InKTe2 (space group I4/mcm), neutral Te antisite on the In site, 32-atom simulation cell by PBEsol+SOC → total spin moment per cell 0.947 μ_B, largest atomic spin magnetic moment 0.183 μ_B, highest atom-resolved orbital moment m_L in absolute value 0.016 μ_B
Co4NiPd (space group P3m1), (11-20)-oriented surface, 3.8 Å thick by PBEsol → electron work function 4.6 eV
PtNb2S6, neutral S vacancy (site 1 of 3) in a sheet, 27-atom cell by PBEsol → electron work function 5.4 eV
AgPtY (space group Cmcm) by PBEsol → frequency of the lowest Γ-point optical mode (negative values denote imaginary frequencies) 69.88 1/cm